Simulation summary

DD-RSH-CAM gives interstitial N in MgZnO2 (Pmc21) (an ordered alloy) a nearest-neighbour N–O distance, charge state +3 of 1.20 angstrom, a nearest-neighbour N–O distance, charge state +1 of 1.22 angstrom, a nearest-neighbour N–O distance, charge state 0 of 1.33 angstrom and a nearest-neighbour N–O distance, charge state -1 of 1.47 angstrom.